Calculated properties

r2SCAN+rVV10 gives CsBiS2 (R-3m) a distance to the next valence band of 0.65 eV.
r2SCAN gives strontium aluminate (C2) a distance to the next valence band of 0.02 eV.
r2SCAN predicts that calcium hydroxide bromide (P63mc) has a distance to the next valence band of 0.00 eV.
r2SCAN predicts that Na3 S8 Tb3 Zr1 (R-3m) has a distance to the next valence band of 0.00 eV.
r2SCAN+rVV10 gives Ga2 Po1 Se4 (I4/m) a distance to the next valence band of 1.00 eV.
r2SCAN+rVV10 predicts that BaCaS2 (P4/nmm) has a distance to the next valence band of 0.00 eV.
r2SCAN predicts that Bi2 Cl1 O4 Y1 (P4/mmm) has a distance to the next valence band of 0.61 eV.
r2SCAN+rVV10 gives C15H18N2O4 (P-1) a distance to the next valence band of 0.02 eV.